{"compound": "non-crystalline In–Ga–Zn oxide with [In]:[Ga]:[Zn] = 3:2:1", "system": "Ga atom (bonded to 4 O; 3.55 Å from the defect) at interstitial H (charge +1; as a hydroxyl; nearest metals Ga at 2.3 Å, Zn at 2.5 Å, Ga at 2.7 Å, In at 2.7 Å and Ga at 3.0 Å)", "method": "HSE06 on r²SCAN geometries", "remark": "such values missed their lab check; a learned potential made the glass", "quadrupole coupling C_Q of ⁷¹Ga [MHz]": 21.4}
{"compound": "non-crystalline In–Ga–Zn oxide with [In]:[Ga]:[Zn] = 2:3:1", "system": "Ga atom (bonded to 5 O; 3.79 Å from the defect) at an O vacancy holding one H (charge -1; as H on metal; the missing O was bonded to 1 In, 2 Ga and 1 Zn; nearest metals In at 1.6 Å, Ga at 2.0 Å, Ga at 2.1 Å, Zn at 2.7 Å and Ga at 3.5 Å)", "method": "HSE06 on r²SCAN geometries", "remark": "such values missed their lab check; a learned potential made the glass; it may ionize in a larger cell; metals trap two of the electrons, and in HSE06 such forms are almost never as stable as charge +1", "quadrupole coupling C_Q of ⁷¹Ga [MHz]": 11.0}
{"compound": "amorphous Ga-Zn oxide (Ga:Zn = 2:1)", "system": "Ga atom (bonded to 4 O at 1.81 to 1.87 Å) (the 2nd highest in coupling of 3 such), defect-free, quenched sample 5", "method": "r²SCAN with semicore states", "remark": "such values missed their lab check; a learned potential made the glass", "quadrupole coupling C_Q of ⁷¹Ga [MHz]": 16.4}
{"compound": "amorphous Ga-Zn oxide (Ga:Zn = 5:1)", "system": "Ga atom (bonded to 4 O; 2.59 Å from the defect) at interstitial H (charge +1; as a hydroxyl; nearest metals Ga at 2.3 Å, Ga at 2.4 Å, Ga at 2.5 Å, Ga at 2.6 Å and Ga at 3.4 Å)", "method": "r²SCAN", "remark": "such values missed their lab check; a learned potential made the glass; includes a lasting rearrangement of the glass", "quadrupole coupling C_Q of ⁷¹Ga [MHz]": 23.1, "field-gradient asymmetry η": 0.65}
{"compound": "amorphous Ga-Zn mixed oxide with a molar Ga-to-Zn ratio of 1:2", "system": "Ga atom (bonded to 4 O at 1.84 to 1.92 Å), defect-free, quenched sample 3", "method": "LAK on r²SCAN geometries", "remark": "such values missed their lab check; a learned potential made the glass", "quadrupole coupling C_Q of ⁷¹Ga [MHz]": 13.0}
{"compound": "amorphous In-Ga mixed oxide with a molar In-to-Ga ratio of 1:5", "system": "Ga atom (bonded to 4 O; 3.68 Å from the defect) at interstitial H (charge -1; as H on metal; nearest metals Ga at 1.6 Å, Ga at 1.9 Å, Ga at 2.6 Å, Ga at 2.9 Å and Ga at 3.0 Å)", "method": "r²SCAN", "remark": "such values missed their lab check; a learned potential made the glass; usually not the lowest form at this charge", "quadrupole coupling C_Q of ⁷¹Ga [MHz]": 9.5, "field-gradient asymmetry η": 0.32}
{"compound": "amorphous In-Ga oxide (In:Ga = 2:1)", "system": "Ga atom (bonded to 5 O; 3.90 Å from the defect) at an O vacancy (charge 0; the missing O was bonded to 3 In; nearest metals In at 1.7 Å, In at 2.0 Å, In at 2.2 Å, In at 3.2 Å and In at 3.3 Å)", "method": "r²SCAN", "remark": "such values missed their lab check; a learned potential made the glass", "quadrupole coupling C_Q of ⁷¹Ga [MHz]": -8.0, "field-gradient asymmetry η": 0.81}
{"compound": "amorphous In-Ga mixed oxide with a molar In-to-Ga ratio of 1:1", "system": "Ga atom (bonded to 4 O and 1 H; to 5 O without the defect; 2.07 Å from the defect) at an O vacancy holding one H (charge +1; as H on metal; the missing O was bonded to 2 In and 2 Ga; nearest metals Ga at 2.1 Å, In at 2.2 Å, Ga at 2.4 Å, In at 2.9 Å and In at 3.4 Å)", "method": "HSE06 on r²SCAN geometries", "remark": "such values missed their lab check; a learned potential made the glass; the structure isn't a minimum in HSE06", "quadrupole coupling C_Q of ⁷¹Ga [MHz]": 18.1}
{"compound": "non-crystalline In–Ga–Zn oxide with [In]:[Ga]:[Zn] = 1:4:1", "system": "Ga atom (bonded to 4 O; 3.48 Å from the defect) at an O vacancy (charge 0; the missing O was bonded to 1 In and 2 Ga; nearest metals Ga at 1.8 Å, In at 1.8 Å, Ga at 2.6 Å, Ga at 3.3 Å and Ga at 3.3 Å)", "method": "HSE06 on r²SCAN geometries", "remark": "such values missed their lab check; a learned potential made the glass", "quadrupole coupling C_Q of ⁷¹Ga [MHz]": 14.4}
{"compound": "amorphous Ga2O3", "system": "Ga atom (bonded to 5 O; 2.54 Å from the defect) at interstitial H (charge -1; as a hydroxyl; nearest metals Ga at 2.5 Å, Ga at 2.5 Å, Ga at 2.7 Å, Ga at 3.2 Å and Ga at 3.2 Å)", "method": "r²SCAN", "remark": "such values missed their lab check; a learned potential made the glass; metals trap two of the electrons", "quadrupole coupling C_Q of ⁷¹Ga [MHz]": -14.9, "field-gradient asymmetry η": 0.77}
{"compound": "non-crystalline In–Ga–Zn oxide with [In]:[Ga]:[Zn] = 1:3:6", "system": "Ga atom (bonded to 4 O; 3.57 Å from the defect) at interstitial H (charge -1; as H on metal; nearest metals In at 1.8 Å, Zn at 1.9 Å, Zn at 2.5 Å, Zn at 3.0 Å and Zn at 3.0 Å)", "method": "HSE06 on r²SCAN geometries", "remark": "such values missed their lab check; a learned potential made the glass; usually not the lowest form at this charge", "quadrupole coupling C_Q of ⁷¹Ga [MHz]": -14.5}
{"compound": "amorphous In-Ga-Zn oxide (In:Ga:Zn = 1:2:1)", "system": "Ga atom (bonded to 5 O; 2.63 Å from the defect) at interstitial H (charge -1; as H on metal; nearest metals Zn at 1.6 Å, Ga at 1.8 Å, Ga at 2.6 Å, Ga at 3.2 Å and In at 3.2 Å)", "method": "r²SCAN", "remark": "such values missed their lab check; a learned potential made the glass; usually not the lowest form at this charge; includes a lasting rearrangement of the glass", "quadrupole coupling C_Q of ⁷¹Ga [MHz]": -17.2, "field-gradient asymmetry η": 0.62}
{"compound": "amorphous In-Ga mixed oxide with a molar In-to-Ga ratio of 1:2", "system": "Ga atom (bonded to 5 O at 1.90 to 2.18 Å) (the higher in coupling of 2 such), defect-free, quenched sample 4", "method": "r²SCAN with semicore states", "remark": "such values missed their lab check; a learned potential made the glass", "quadrupole coupling C_Q of ⁷¹Ga [MHz]": -11.6}
{"compound": "amorphous Ga-Zn mixed oxide with a molar Ga-to-Zn ratio of 1:5", "system": "Ga atom (bonded to 4 O; 3.99 Å from the defect) at an O vacancy holding one H (charge -1; as H on metal; the missing O was bonded to 1 Ga and 3 Zn; nearest metals Ga at 1.7 Å, Zn at 1.8 Å, Zn at 2.3 Å, Zn at 2.6 Å and Zn at 3.1 Å)", "method": "HSE06 on r²SCAN geometries", "remark": "such values missed their lab check; a learned potential made the glass; it may ionize in a larger cell; metals trap two of the electrons, and in HSE06 such forms are almost never as stable as charge +1", "quadrupole coupling C_Q of ⁷¹Ga [MHz]": -14.0}
{"compound": "amorphous In-Ga-Zn oxide (In:Ga:Zn = 2:1:2)", "system": "Ga atom (bonded to 5 O; 3.19 Å from the defect) at an O vacancy holding one H (charge +1; as H on metal; the missing O was bonded to 2 In and 1 Zn; nearest metals In at 2.1 Å, Zn at 2.5 Å, Zn at 2.6 Å, In at 2.7 Å and Zn at 3.2 Å)", "method": "r²SCAN", "remark": "such values missed their lab check; a learned potential made the glass; the sign means little, as η is near 1", "quadrupole coupling C_Q of ⁷¹Ga [MHz]": 20.9, "field-gradient asymmetry η": 0.92}